compound  system  functional  remark  ¹⁷O quadrupolar coupling constant C_Q [MHz]
amorphous InGaZnO4  O atom (bonded to 1 In, 1 Ga and 1 Zn; 2.42 Å from the defect) at interstitial H (charge -1; as a hydroxyl; nearest metals Zn at 2.6 Å, Zn at 2.7 Å, In at 2.7 Å, In at 2.9 Å and Zn at 3.4 Å)  LAK on r2SCAN geometries  such values missed their lab check; a learned potential made the glass; it may ionize in a larger cell; metals trap two of the electrons, and in HSE06 such forms are almost never as stable as charge +1; the sign means little, as η is near 1  3.70
amorphous oxide with a metal composition of In:Ga:Zn = 1:4:1  O atom (bonded to 2 Ga and 1 Zn at 1.82 to 2.00 Å), pristine, quenched model 1  HSE06 on r2SCAN geometries  such values missed their lab check; a learned potential made the glass  5.28